First-principles data

## MnTeS [P2/m]
r2SCAN+rVV10 results
Mn 3d orbital occupancy per atom: 5.4
Mn 3d-band center vs. EF (occupied states): -3.53 eV
Te 5s orbital occupancy per atom: 1.9
Te 5s-band center vs. EF (occupied states): -11.42 eV
Te 5p orbital occupancy per atom: 4.2
Te 5p-band center vs. EF (occupied states): -2.98 eV